According to r2SCAN-D4//ωB97X-D3(BJ), gaseous CH2(SiMe3)2 (name: bis(trimethylsilyl)methane) has an adiabatic ionization potential of 8.35 eV.
At the DD-PBE0 level, Cl on O's site in amorphous In-Ga-Zn oxide (In:Ga:Zn = 1:1:2) (Fermi level at the conduction band minimum, against ½Cl2 and ½O2) (remark: a learned potential made the glass; not checked against measurements) shows a formation energy standard deviation among defect sites, charge +1 of 0.43 eV.
According to rev-vdW-DF2//r2SCAN+rVV10, MoO2Cl2 adsorbed on a free sheet of graphene (coverage 0.77 per nm², intact) (remark: not checked against measurements) has an adsorption energy, defined as E(adsorbate/surface) − E(surface) − E(free adsorbate) of -0.36 eV.
At the PBEsol on r2SCAN geometries level, a single interstitial Ir atom in a-Ti₄₂C₁₇N₄₁ (geometry-optimized from the largest cavities, site average) (remark: the same calculation in r2SCAN missed its lab check; a learned potential made the glass; single hops understate the barrier to diffusion) shows a minimum single-hop barrier of 1.27 eV and a solution energy at the easiest hop's saddle against bulk Ir of 1.85 eV.
At the rev-vdW-DF2 level, CH₂CHCH adsorbed on θ-CuAl₂(001) with Al termination shows a closest C(ads)–Al(surf) contact of 2.02 Å, a longest carbon-hydrogen bond length in the adsorbate of 1.10 Å and an intramolecular C–C bond length of the adsorbed species of 1.42 Å.
At the scalar-relativistic r2SCAN level, an isolated neutral V–Os atom pair (in the lowest electronic state located) shows a highest occupied molecular orbital energy at a separation of 1.3 Å of -3.36 eV, a highest occupied molecular orbital energy at a separation of 1.4 Å of -3.38 eV, a highest occupied molecular orbital energy at a separation of 1.5 Å of -3.37 eV, a highest occupied molecular orbital energy at a separation of 1.6 Å of -3.38 eV and a highest occupied molecular orbital energy at a separation of 1.8 Å of -3.44 eV.
According to HSE06, Be on Al's site in α-AlF3 (R-3c) has a shortest Be–F separation, defect charge +1 of 1.50 Å, a beryllium displacement from the lattice site in the +1 charge state of 0.74 Å, a shortest Be–F separation, defect charge 0 of 1.54 Å and a beryllium displacement from the lattice site in the 0 charge state of 0.40 Å.
According to RPBE//rev-vdW-DF2, MoOF₄ adsorbed on Mo(110) already carrying 8.0 O adatoms per square nanometre (simulation cell of 1.12 nm² in the surface plane) (remark: the same calculation in rev-vdW-DF2 missed its lab check on clean surfaces; the layer rearranges into a higher form than its reference, and a lower one may exist) has an energy of adsorption (negative = exothermic) of -0.45 eV.
According to PBEsol, (Zn, Ta)-codoped GaN in the rocksalt structure (16.7% and 8.33% of cation sites, respectively) (zero stress, one Ga₃₆Zn₈Ta₄N₄₈ special quasirandom structure (SQS)) (remark: not checked against measurements) has a lattice parameter a of 4.267 Å.
According to HSE06 on r2SCAN+rVV10 geometries, In/Ta co-doped orthorhombic Pbcn HfO₂ with 3.12% In and 3.12% Ta on the cation sites (zero stress, one Hf₃₀InTaO₆₄ special quasirandom structure (SQS)) (remark: not checked against measurements) has an energy relative to the polar o-phase (Pca2_1) of -15.0 meV per formula unit.
At the HSE06 ΔSCF on r2SCAN+rVV10 geometries level, an O atom (in C9H17HfN2O3; bonded to O and C; one of 2 alike) of the adsorbed product of the step O-Hf(C5H5)(NMe2)2* + O3 → O-Hf(NMe2)2(C5H5O3)* (earlier: HfCp(NMe2)3 binds at O-H and loses NMe2 as HNMe2) on hydroxylated monoclinic HfO2(-111), with 2.3 terminal OH and 2.3 bridging OH per nm² (coverage 0.76 per nm²) (remark: not checked against measurements; the product may have lower forms; less sure, as electrons probably drifted into a level that the hole pulls down) shows an O 1s XPS chemical shift referenced to the O-bonded O atom of gas-phase O₃ of -3.21 eV.
At the r2SCAN level, hydrogen interstitial (H_i) in low-density amorphous InGaZnO₄, density 5.53 g/cc (total charge -1, hydroxyl O with neighbours Ga (1.93 Å) and Zn (2.03 Å), 2.86 Å between H and the next O) (remark: a learned potential made the glass; this method's wavenumbers just missed their lab check) shows an O-H stretching frequency in the harmonic approximation of 3721 1/cm, a r(O–H) of 0.968 Å and a Bader charge of the hydrogen atom of 0.59 e.
At the HISS level, a Hg-on-Si substitution in 4H-SiC (Si_h site, net magnetic moment 1 μB when the charge is -1 and 0 μB when it is -2) (remark: this method missed its lab check) shows a (-1/-2) level relative to the valence band maximum of 1.81 eV and a (-1/-2) level's depth below the conduction band minimum of 1.87 eV.
According to HSE06, interstitial O next to a Ti-on-In substitution in cubic In₂O₃ (charge 0, spin 1/2, on the In site with 6 O at a mean 2.19 Å, about C1 symmetry, nucleus: In with 6 O at 2.13 to 2.25 Å, 3.03 Å from the atom with the most spin) (remark: this charge is never the stable one; the isotropic part lacks core polarization) has an isotropic hyperfine coupling constant a_iso for ¹¹⁵In of -45.7 MHz and an axial component of the ¹¹⁵In hyperfine tensor, (A∥ − a_iso)/2 of -1.45 MHz.
At the r2SCAN+rVV10//rev-vdW-DF2 level, the surface reaction CH₃C(CH₃)NC(ads) → CH₃C(CH₂)NC(ads) + H(ads) on Ni/Si-terminated NiSi(111) with 13.0 Si adatoms per nm² (simulation cell of 1.16 nm² in the surface plane) (remark: the same calculation in rev-vdW-DF2 missed its lab check on clean surfaces' barriers) shows an activation barrier relative to the adsorbed reactant of 1.00 eV and an ETS(covered) − ETS(clean), both relative to the gas phase of 0.38 eV.
At the r2SCAN+rVV10 level, scandium-doped AlN, hexagonal BN-like polymorph with planarity enforced, 16.7% cation-site doping (wz (0001) in-plane lattice, ε∥ = -2%, 1 SQS, Al₄₀Sc₈N₄₈) shows an average volume per cation of 19.15 Å3, a lattice constant ratio (c/a) of 1.461 and a mean in-plane stress (tensile positive) of -46.1 GPa.
According to a mean-field microkinetic model on r2SCAN+rVV10//rev-vdW-DF2 (worse than guessing on published processes), thermal ALD of NiAl on Al/Ni-terminated NiAl(110) from Ni(EtCp)2, then AlH3(N(CH3)3) (doses: 10 Pa for 2 s then 100 Pa for 10 s, with 5 s purges) (remark: this model missed its lab check; growth from the precursor alone may be false; the model has no sink for the precursor's carbon, so any that stays limits growth; the cycles deposit an excess of the co-reactant's metal, with solid C favoured; the co-reactant alone keeps depositing its own metal) has a net areal density of Al atoms added per cycle at 400 °C of 1.1e+07 atoms/nm² and a net areal density of Ni atoms added per cycle at 400 °C of 0.12 atoms/nm².
At the rev-vdW-DF2 on r2SCAN+rVV10 geometries level, the reaction Si-CH3 + H2 → Si-H + CH4 of one molecule with one Si-CH3 bond in p-OSG (SiCOH) with 2 CH3 per 3 Si (cell composition Si₂₇C₁₈O₄₅H₅₄) (attack on Si bonded to 3 O and 1 C, cleaving one 1.84 Å bond to C that carries 3 H and 1 Si, at 109°, 111° and 112° to that bond, site chosen for low TS energy) (remark: barely checked against measurements; the glass is a bond-switching model; other bonds change too; probably about 0.2 eV too low, to judge by coupled cluster on molecules) shows an E(TS) − E(free molecule) − E(empty glass) of 2.87 eV and an ETS − E(lowest state of the molecule beside the bond) of 2.95 eV.
At the r2SCAN with a full core hole level, an O atom (of a hydroxyl; neighbours Ga at 1.85 Å (which has 5 O), Ga at 2.04 Å (5 O); H at 0.982 Å; 0.98 Å from the defect) at interstitial H (charge +1; as a hydroxyl; nearest metals Zn at 2.4 Å, Ga at 2.4 Å, Ga at 2.5 Å, Ga at 2.5 Å and Zn at 2.6 Å) in amorphous mixed oxide of indium, gallium and zinc in the atomic proportions 1:3:6 (broadened by 1 eV, energy scale aligned to the experimental peak of ZnO) (remark: not checked against measurements; a learned potential made the glass; includes a lasting rearrangement of the glass) shows an O K-edge XANES peak cross-section (only peak) of 1.51 Mb.
According to ωB97X-D3(BJ), gaseous GeHBr3⁺ (doublet, cation of: tribromogermane) has a germanium–hydrogen distance of 1.514 Å, a min. Ge-Br distance (centre to ligand) of 2.207 Å, a maximum Ge–Br distance (central atom to ligand) of 2.332 Å, a minimum Br-Ge-Br angle of 77 degrees, a maximum Br–Ge–Br valence angle of 113 degrees and a min ∠Br-Ge-H of 112 degrees.
According to rev-vdW-DF2//r2SCAN+rVV10, the reaction Ru(dmbd)(CO)3 → Ru(dmbd)(CO)2* + CO (Ru(dmbd)(CO)3 = tricarbonyl(2,3-dimethylbutadiene)ruthenium) at a full inhibitor layer of trimethoxy(propyl)silane (bound by Si(nPr)(OMe)3 + H* → SiC5H13O2* + CH4O; 2.8 per nm²), less one molecule per cell, on amorphous SiO₂ surface bearing 4.1 OH groups per nm² (lateral cell area: 1.45 nm²) (remark: not checked against measurements; from a constrained structure, not a true saddle; one patch of a glass that a learned potential made; the products lie above the transition state; the slab has a lower form) has an energy of the transition state with respect to the separated reactants of 1.48 eV.
At the LAK + Boltzmann transport with a constant mean free path level, Ni2CuSn (Fm-3m) (r2SCAN structure) (remark: the same calculation in r2SCAN missed its lab check; the lattice has imaginary phonons at 295 K in one or more functionals) shows a 1/(e·abs(mean RH)) at 295 K of 61.9 ×10²² cm⁻³ and a μH(295 K) per nm of mean free path of 0.142 cm² V⁻¹ s⁻¹.
According to HSE06, LuNi2Si2 (I4/mmm) (remark: not checked against measurements) has a total Fermi surface area, summed over both spins of 31.6 Å⁻², a Fermi velocity averaged over the Fermi surface of 7.08 ×10⁵ m/s and a N(EF) of 0.468 states/(eV atom).
At the PBE0-D3(BJ)//ωB97X-D3(BJ) level, the gas-phase dissociative ionization e⁻ + Ni(CNMe) → Ni + CNMe⁺ + 2 e⁻ (CNMe: methyl isocyanide) (remark: not checked against measurements; the double hybrid and the other functionals disagree) shows a thermodynamic threshold (T = 0 K) of 12.51 eV.